Task: estimate the r2SCAN+rVV10 result for CoTi4Te8 (C2/m).
Answer: plasma frequency ω_p 1.97 eV, √⟨v_F²⟩ 2.82 ×10⁵ m/s, figure of merit ρ_0λ 37.7 ×10⁻¹⁶ Ω m², minimum plasma frequency 1.39 eV, largest principal value of ω_p 2.36 eV and resistivity × MFP along the best axis 26.7 ×10⁻¹⁶ Ω m²

Task: estimate the DFT (r2SCAN) result for La2Fe2Sn2C (C2/m).
Answer: plasma frequency ω_p 0.84 eV, √⟨v_F²⟩ 2.06 ×10⁵ m/s, figure of merit ρ_0λ 173 ×10⁻¹⁶ Ω m², minimum plasma frequency 0.68 eV, largest principal value of ω_p 0.98 eV and resistivity × MFP along the best axis 138 ×10⁻¹⁶ Ω m²

Q: What does DFT (r2SCAN) give for Y2Au4Ga3Ge (P-4m2)?
A: The plasma frequency ω_p is 5.52 eV, the √⟨v_F²⟩ is 7.46 ×10⁵ m/s, the figure of merit ρ_0λ is 12.7 ×10⁻¹⁶ Ω m², the minimum plasma frequency is 5.07 eV, the largest principal value of ω_p is 5.74 eV and the resistivity × MFP along the best axis is 11.8 ×10⁻¹⁶ Ω m².

Task: estimate the DFT (r2SCAN) result for Ca2Ni2Ga3 (C2/m).
Answer: plasma frequency ω_p 3.99 eV, √⟨v_F²⟩ 5.42 ×10⁵ m/s, figure of merit ρ_0λ 18.1 ×10⁻¹⁶ Ω m², minimum plasma frequency 3.19 eV, largest principal value of ω_p 4.63 eV and resistivity × MFP along the best axis 15.2 ×10⁻¹⁶ Ω m²

Q: What does DFT (r2SCAN) give for La2Cu4InSn3 (P-4m2)?
A: The plasma frequency ω_p is 4.48 eV, the √⟨v_F²⟩ is 6.73 ×10⁵ m/s, the figure of merit ρ_0λ is 17.2 ×10⁻¹⁶ Ω m², the minimum plasma frequency is 3.31 eV, the largest principal value of ω_p is 4.96 eV and the resistivity × MFP along the best axis is 14.4 ×10⁻¹⁶ Ω m².

Task: estimate the DFT (r2SCAN) result for La2ScAg2 (P4/mbm).
Answer: plasma frequency ω_p 2.37 eV, √⟨v_F²⟩ 2.28 ×10⁵ m/s, figure of merit ρ_0λ 21.5 ×10⁻¹⁶ Ω m², minimum plasma frequency 2.18 eV, largest principal value of ω_p 2.71 eV and resistivity × MFP along the best axis 15.8 ×10⁻¹⁶ Ω m²

Task: estimate the DFT (r2SCAN) result for La11Ni4Sn6 (C2/m).
Answer: plasma frequency ω_p 1.22 eV, √⟨v_F²⟩ 1.91 ×10⁵ m/s, figure of merit ρ_0λ 70.4 ×10⁻¹⁶ Ω m², minimum plasma frequency 0.67 eV, largest principal value of ω_p 1.57 eV and resistivity × MFP along the best axis 48.8 ×10⁻¹⁶ Ω m²

Q: What does r2SCAN+rVV10 give for Co2HfNb4Se12 (C2/m)?
A: The plasma frequency ω_p is 1.59 eV, the √⟨v_F²⟩ is 3.59 ×10⁵ m/s, the figure of merit ρ_0λ is 75.3 ×10⁻¹⁶ Ω m², the minimum plasma frequency is 0.13 eV, the largest principal value of ω_p is 2.72 eV and the resistivity × MFP along the best axis is 25.9 ×10⁻¹⁶ Ω m².

Q: What does DFT (r2SCAN) give for Ca2RhPt3Ge4 (P-4m2)?
A: The plasma frequency ω_p is 4.32 eV, the √⟨v_F²⟩ is 6.23 ×10⁵ m/s, the figure of merit ρ_0λ is 16.9 ×10⁻¹⁶ Ω m², the minimum plasma frequency is 1.99 eV, the largest principal value of ω_p is 5.10 eV and the resistivity × MFP along the best axis is 12.1 ×10⁻¹⁶ Ω m².

Task: estimate the DFT (r2SCAN) result for Ba4Au3In (Pmm2).
Answer: plasma frequency ω_p 2.84 eV, √⟨v_F²⟩ 4.20 ×10⁵ m/s, figure of merit ρ_0λ 27.6 ×10⁻¹⁶ Ω m², minimum plasma frequency 1.53 eV, largest principal value of ω_p 3.51 eV and resistivity × MFP along the best axis 18.4 ×10⁻¹⁶ Ω m²

Q: What does DFT (r2SCAN) give for ScIrAl (Pnma)?
A: The plasma frequency ω_p is 3.57 eV, the √⟨v_F²⟩ is 3.89 ×10⁵ m/s, the figure of merit ρ_0λ is 16.1 ×10⁻¹⁶ Ω m², the minimum plasma frequency is 2.20 eV, the largest principal value of ω_p is 4.57 eV and the resistivity × MFP along the best axis is 9.98 ×10⁻¹⁶ Ω m².

Task: estimate the DFT (r2SCAN) result for Ta4Fe5Zn (P4/mmm).
Answer: plasma frequency ω_p 2.43 eV, √⟨v_F²⟩ 2.55 ×10⁵ m/s, figure of merit ρ_0λ 25.4 ×10⁻¹⁶ Ω m², minimum plasma frequency 0.77 eV, largest principal value of ω_p 2.93 eV and resistivity × MFP along the best axis 17.7 ×10⁻¹⁶ Ω m²

Q: What does DFT (r2SCAN) give for La5Pd2Bi (I4/mcm)?
A: The plasma frequency ω_p is 2.03 eV, the √⟨v_F²⟩ is 2.26 ×10⁵ m/s, the figure of merit ρ_0λ is 29.4 ×10⁻¹⁶ Ω m², the minimum plasma frequency is 1.74 eV, the largest principal value of ω_p is 2.16 eV and the resistivity × MFP along the best axis is 26.4 ×10⁻¹⁶ Ω m².

Task: estimate the DFT (r2SCAN) result for Ti2VZn2 (C2/m).
Answer: plasma frequency ω_p 2.60 eV, √⟨v_F²⟩ 2.39 ×10⁵ m/s, figure of merit ρ_0λ 19.0 ×10⁻¹⁶ Ω m², minimum plasma frequency 2.04 eV, largest principal value of ω_p 3.28 eV and resistivity × MFP along the best axis 12.1 ×10⁻¹⁶ Ω m²

Q: What does DFT (r2SCAN) give for LaAg5Al2 (Immm)?
A: The plasma frequency ω_p is 5.01 eV, the √⟨v_F²⟩ is 6.78 ×10⁵ m/s, the figure of merit ρ_0λ is 14.0 ×10⁻¹⁶ Ω m², the minimum plasma frequency is 4.48 eV, the largest principal value of ω_p is 5.76 eV and the resistivity × MFP along the best axis is 10.8 ×10⁻¹⁶ Ω m².

Task: estimate the DFT (r2SCAN) result for Sn5Bi (P6/mmm).
Answer: plasma frequency ω_p 8.97 eV, √⟨v_F²⟩ 13.6 ×10⁵ m/s, figure of merit ρ_0λ 8.54 ×10⁻¹⁶ Ω m², minimum plasma frequency 8.43 eV, largest principal value of ω_p 9.23 eV and resistivity × MFP along the best axis 8.28 ×10⁻¹⁶ Ω m²

Task: estimate the DFT (r2SCAN) result for Hf3NiRu2GaAl2 (Amm2).
Answer: plasma frequency ω_p 3.27 eV, √⟨v_F²⟩ 3.48 ×10⁵ m/s, figure of merit ρ_0λ 17.4 ×10⁻¹⁶ Ω m², minimum plasma frequency 2.40 eV, largest principal value of ω_p 4.53 eV and resistivity × MFP along the best axis 9.28 ×10⁻¹⁶ Ω m²

Q: What does DFT (r2SCAN) give for Sc3ZrC2Sb2 (P3m1)?
A: The plasma frequency ω_p is 4.35 eV, the √⟨v_F²⟩ is 4.93 ×10⁵ m/s, the figure of merit ρ_0λ is 15.2 ×10⁻¹⁶ Ω m², the minimum plasma frequency is 2.23 eV, the largest principal value of ω_p is 5.09 eV and the resistivity × MFP along the best axis is 11.9 ×10⁻¹⁶ Ω m².

Task: estimate the DFT (r2SCAN) result for Ba2MnIr3O12 (R-3m).
Answer: plasma frequency ω_p 0.95 eV, √⟨v_F²⟩ 1.27 ×10⁵ m/s, figure of merit ρ_0λ 81.9 ×10⁻¹⁶ Ω m², minimum plasma frequency 0.92 eV, largest principal value of ω_p 0.96 eV and resistivity × MFP along the best axis 74.5 ×10⁻¹⁶ Ω m²

Q: What does DFT (r2SCAN) give for YZr2Zn3 (P4/mmm)?
A: The plasma frequency ω_p is 2.77 eV, the √⟨v_F²⟩ is 3.12 ×10⁵ m/s, the figure of merit ρ_0λ is 21.5 ×10⁻¹⁶ Ω m², the minimum plasma frequency is 2.53 eV, the largest principal value of ω_p is 2.88 eV and the resistivity × MFP along the best axis is 20.5 ×10⁻¹⁶ Ω m².

Task: estimate the DFT (r2SCAN) result for LaZn3Ga2 (C2/m).
Answer: plasma frequency ω_p 3.73 eV, √⟨v_F²⟩ 6.76 ×10⁵ m/s, figure of merit ρ_0λ 25.0 ×10⁻¹⁶ Ω m², minimum plasma frequency 3.27 eV, largest principal value of ω_p 3.98 eV and resistivity × MFP along the best axis 22.6 ×10⁻¹⁶ Ω m²

Task: estimate the DFT (r2SCAN) result for Co2FeGe (P4/mmm).
Answer: plasma frequency ω_p 5.58 eV, √⟨v_F²⟩ 7.85 ×10⁵ m/s, figure of merit ρ_0λ 13.8 ×10⁻¹⁶ Ω m², minimum plasma frequency 5.50 eV, largest principal value of ω_p 5.62 eV and resistivity × MFP along the best axis 13.3 ×10⁻¹⁶ Ω m²

Q: What does DFT (r2SCAN) give for ZrFeBC (P4/nmm)?
A: The plasma frequency ω_p is 2.71 eV, the √⟨v_F²⟩ is 3.74 ×10⁵ m/s, the figure of merit ρ_0λ is 27.1 ×10⁻¹⁶ Ω m², the minimum plasma frequency is 2.06 eV, the largest principal value of ω_p is 2.99 eV and the resistivity × MFP along the best axis is 22.6 ×10⁻¹⁶ Ω m².

Q: What does DFT (r2SCAN) give for MgTiIn (Pmmn)?
A: The plasma frequency ω_p is 2.82 eV, the √⟨v_F²⟩ is 3.87 ×10⁵ m/s, the figure of merit ρ_0λ is 27.2 ×10⁻¹⁶ Ω m², the minimum plasma frequency is 1.89 eV, the largest principal value of ω_p is 3.25 eV and the resistivity × MFP along the best axis is 21.5 ×10⁻¹⁶ Ω m².